Task: estimate the MS-B86bl result for Y3LuB4 [No. 8] ((001)-plane biaxial strain: -1.6%).
Answer: density of states within about 0.2 eV of the Fermi energy 0.615 states/eV per atom, strain-induced change in total energy 6.087 meV atom⁻¹ and direction-averaged in-plane stress σ_ip (positive for tension) -3.218 GPa

Q: What does rSCAN give for CoAl2 [No. 139]?
A: The density of states within about 0.2 eV of the Fermi energy is 0.499 states/eV per atom and the average v_F is 3.127 10⁵ m/s.

Task: estimate the PBEsol result for SrLa [No. 164].
Answer: density of states within about 0.2 eV of the Fermi energy 1.406 states/eV per atom, Voigt–Reuss–Hill shear modulus 9.50 GPa, modulus of elasticity (Hill average) 24.56 GPa, C11 36.11 GPa, C12 17.76 GPa and C13 7.06 GPa

Q: What does r²SCAN+rVV10 give for SrCa2Si [P4/mmm] (remark: doubtful)?
A: The density of states within about 0.2 eV of the Fermi energy is 0.764 states/eV per atom.

Q: What does HSEsol give for CaAgZnSi2 [I-4m2] (+3% biaxial strain in the (001) plane)?
A: The density of states within about 0.2 eV of the Fermi energy is 0.167 states/eV per atom and the direction-averaged in-plane stress σ_ip (positive for tension) is 4.255 GPa.

Q: What does MS1 give for PdPtGe [No. 216]?
A: The density of states within about 0.2 eV of the Fermi energy is 0.479 states/eV per atom and the average v_F is 5.908 10⁵ m/s.

Task: estimate the r²SCAN+rVV10 result for PtTe [No. 166].
Answer: density of states within about 0.2 eV of the Fermi energy 0.442 states/eV per atom and average v_F 8.312 10⁵ m/s

Q: What does PBEsol give for BaCaCd2Ag2 [P-3m1] (on the lattice of BaCaAu2Ag2)?
A: The density of states within about 0.2 eV of the Fermi energy is 0.597 states/eV per atom, the unscreened plasma energy averaged over polarisation directions is 4.394 eV, the unscreened plasma energy in the basal plane is 4.963 eV, the ρ × λ (directional average) is 15.35 10⁻¹⁶ Ω m² and the resistivity–mean free path product in the basal plane is 12.52 10⁻¹⁶ Ω m².

Task: estimate the HSE06 result for PtPd6Ag [No. 225].
Answer: density of states within about 0.2 eV of the Fermi energy 1.249 states/eV per atom

Task: estimate the HSE06 result for Pt2Mo-type VNi2 [Immm] (-2.4% biaxial strain in the (001) plane).
Answer: density of states within about 0.2 eV of the Fermi energy 0.535 states/eV per atom, average v_F 5.474 10⁵ m/s, strain-induced change in total energy 17.76 meV atom⁻¹ and direction-averaged in-plane stress σ_ip (positive for tension) -11.27 GPa

Task: estimate the r2SCAN result for Y2HfAs3 [No. 164] (fixed Y2HfP3 cell).
Answer: density of states within about 0.2 eV of the Fermi energy 0.242 states/eV per atom, unscreened plasma energy averaged over polarisation directions 4.134 eV, unscreened plasma energy in the basal plane 4.544 eV, Drude ħω_p (c-axis component) 3.157 eV, ρ × λ (directional average) 22.79 10⁻¹⁶ Ω m² and resistivity–mean free path product in the basal plane 18.88 10⁻¹⁶ Ω m²

Task: estimate the vdW-DF3-opt2 result for Zr5Ni3 [No. 123] (fixed Ti5Ni3 cell).
Answer: density of states within about 0.2 eV of the Fermi energy 0.835 states/eV per atom

Task: estimate the optB88-vdW result for B2 NiAl [Pm-3m] (+2% uniaxial strain along [110]).
Answer: density of states within about 0.2 eV of the Fermi energy 0.422 states/eV per atom, average v_F 6.987 10⁵ m/s, strain-induced change in total energy 3.318 meV atom⁻¹ and σ_uniaxial (tensile > 0) 4.058 GPa

Task: estimate the r2SCAN result for Ge3C [No. 187] (remark: doubtful).
Answer: density of states within about 0.2 eV of the Fermi energy 0.162 states/eV per atom

Task: estimate the r2SCAN result for rammelsbergite (nickel diarsenide) [No. 58].
Answer: density of states within about 0.2 eV of the Fermi energy 0.349 states/eV per atom and unscreened plasma energy averaged over polarisation directions 4.032 eV

Q: What does r2SCAN give for W2NbB2 [No. 127]?
A: The density of states within about 0.2 eV of the Fermi energy is 0.468 states/eV per atom.